The Ti(Hf) defect in a sheet of HfZrS₂Te₂ (1-in-6 replacement) was studied in r2SCAN meta-GGA, where its energy of substitution equals 0.7 eV.
RbSbF3Br (P-1) was studied in HISS, where its calculated smallest direct gap equals 5.407 eV.
Within PET-MAD-S 1.6 (machine-learned potential), monoclinic Ti₂GeWC₄ (Cm) is found to have an average volume per atom of 13 Å³ per atom.
The Fe(Cu) defect (site 2 of 2) in monoclinic CaMg₆Cu₆ (C2/m) (1-in-12 replacement) was studied in DFT (PBEsol), where its energy of substitution equals 0.9 eV.
orthorhombic SrAgIn₂ (Cmcm) was studied in optB88-vdW, where its average DOS within approximately ±0.4 eV of the Fermi level equals 0.403 states/eV per atom.
Within HSE06+D3(BJ), the Sb(Ta) defect in 2Ha-tantalum(IV) selenide (1-in-8 replacement) is found to have an energy of substitution of 3.6 eV.
orthorhombic La₅Ge₂Sb (Fmmm) was studied in r2SCAN meta-GGA, where its cell parameter a equals 11.86 Å, its unit-cell parameter b equals 11.86 Å and its cell length c equals 14.07 Å.
Within DFT (PBEsol), the (101) surface of Mg2HfZn3 (P4/mmm) (12.0 Å film) is found to have a surface energy per unit area of 1.4 J/m^2.
The Cd(Tl) defect in MgTlF₃ fluoroperovskite (1-in-8 replacement) was studied in r2SCAN+rVV10, where its net spin magnetisation per cell equals 1 μB and its largest local magnetic moment (spin contribution) equals 0.508 μB.
the (100) monoclinic K₂ThAu₂Te₄ surface (C2/m) (8.1-Å-thick slab) was studied in MS-B86bl, where its electron affinity equals 3.5 eV.
The Ga(Si) defect (site 4 of 4) in monoclinic CoPd₃Si₄ (Pm) (1-in-16 replacement) was studied in DFT (PBEsol), where its energy of substitution equals 0.1 eV.
triclinic MoW₂FeS₄ (P1̄) was studied in MACE-MPA-0 (machine-learned potential), where its average volume per atom equals 17 Å³ per atom.
The V(Mo)⁰ defect (10-fold site) in tetragonal Mo₃Si₄ (I4/mmm) (35-atom simulation cell) was studied in DFT (PBEsol), where its average DOS within approximately ±0.4 eV of the Fermi level equals 0.306 states/eV per atom.
The P(Te) defect in orthorhombic MgCd₃Se₂Te₂ (Cmm2) (1-in-8 replacement) was studied in HSE06 hybrid DFT, where its calculated width of the largest electronic gap close to EF equals 1.595 eV and its calculated occupied-unoccupied gap equals 0.000 eV.
Within BEEF-vdW, the (010) monoclinic La₂Fe₂Al₂C surface (C2/m) (4.2-Å-thick slab) is found to have a WF of 3.5 eV.
Sn substituting for V in Ca3VN3 (Cmcm) (1 in 4) was studied in PBEsol+DMFT, where its maximum PM-phase persistent d-shell moment equals 0.264 μB and its largest instantaneous d-electron local moment equals 1.579 μB.